monoclinic hafnium oxide, Mo-on-Hf substitution, charge -3, spin 1/2, about C1 symmetry, nucleus: Hf with 7 O at 1.99 to 2.29 Å, 3.89 Å from the atom with the most spin by PBEsol on HSE06 geometries (remark: hardly checked against measurements for such a metal; this charge is never the stable one; the isotropic part lacks core polarization) → isotropic ¹⁷⁷Hf hyperfine coupling a 7.26 MHz, axial ¹⁷⁷Hf hyperfine coupling b (A∥ = a + 2b) 0.35 MHz